A (100) slab of nickel monosilicide (Pmmn, orthorhombic) (8.9 Å film) was studied in vdW-DF-C09, where its density of states within about 0.2 eV of the Fermi level equals 0.393 states/eV per atom.
A (110) slab of Al₂RhLi (Fm3̄m, cubic) (10.6 Å film) was studied in r2SCAN meta-GGA, where its density of states within about 0.2 eV of the Fermi level equals 0.396 states/eV per atom.
Within DFT (PBEsol), a (100)-cut slab of Au₂Y₃ (about 8 Å thick, with Pt for the outermost Au) is found to have a density of states within about 0.2 eV of the Fermi level of 1.064 states/eV per atom.
A (110) film of TaTe4 (about 9 Å thick, with S for the outermost Te) was studied in MS2, where its density of states within about 0.2 eV of the Fermi level equals 0.444 states/eV per atom.